Computed values

transition-state theory on rev-vdW-DF2//r²SCAN+rVV10 gives (cyclopentadienyl)tris(dimethylamido)hafnium adsorbed on a full inhibitor layer of butyl(dimethylamino)dimethylsilane (bound by SiMe2(nBu)(NMe2) + H* → SiC6H15* + C2H7N; 2.1 per nm²), less one molecule per cell, on a-SiO2 with an OH site density of 4.1 sites/nm² (1.45 nm² cell, gas at 10 Pa) (remark: not checked against measurements; one patch of a glass that a learned potential made; the slab has a lower form; with estimated vibrations) a log10 of the equilibrium fractional coverage by the intact molecule at 250 °C, ignoring reactions of -7.0.